Crystal & System & Theory & Remark & T_max of the ALD window (temperature scan from 50 to 400 °C) [°C] \\
\hline
thermal ALD of Ru on Ru(0001) using Ru(Me-amd)2(CO)₂ and HCOOH & doses: 10 Pa for 2 s then 100 Pa for 10 s, with 5 s purges, Me-amd: N,N'-dimethylacetamidinate & a mean-field microkinetic model on r2SCAN+rVV10//rev-vdW-DF2 (worse than guessing on published processes) & this model missed its lab check; the model has no sink for the precursor's carbon, so any that stays limits growth; no sign that the precursor is stable & 400 \\
thermal atomic layer deposition of Rh on Rh(211) using CpRh(CO)2 and N₂H₄ & doses: 10 Pa for 2 s then 100 Pa for 10 s, with 5 s purges & a mean-field microkinetic model on RPBE//rev-vdW-DF2 (worse than guessing on published processes) & this model missed its lab check; every site acts as a step edge in the model; the precursor already loosens a ligand as it lands; the model has no sink for the precursor's carbon, so any that stays limits growth; no sign that the precursor is stable & 400 \\
thermal Ir ALD process (precursor: 1-ethylcyclopentadienyl-1,3-cyclohexadieneiridium(I), reactants: HI then H₂, substrate: Ir(111)) & doses: 10 Pa for 2 s then 100 Pa for 10 s then 100 Pa for 10 s, with 5 s purges, chd: 1,3-cyclohexadiene & a mean-field microkinetic model on r2SCAN+rVV10//rev-vdW-DF2 (worse than guessing on published processes) & this model missed its lab check; the model has no sink for the precursor's carbon, so any that stays limits growth; no sign that the precursor is stable & 400 \\
thermal ALD growth of Mo on the (110) surface of molybdenum by successive exposures to bis(cyclopentadienyl)dihydridomolybdenum(IV), O₂ and NH₃ & doses: 10 Pa for 2 s then 100 Pa for 10 s then 100 Pa for 10 s, with 5 s purges & a mean-field microkinetic model on rev-vdW-DF2 (worse than guessing on published processes) & this model missed its lab check; the model has no sink for the precursor's carbon, so any that stays limits growth; no sign that the precursor is stable; saturation is unsure, as dense layers rebuild the surface; rests on which adsorbates are assumed to crowd each other; the precursor may go on decomposing, so the real window may end far lower; the film may be impure & 400 \\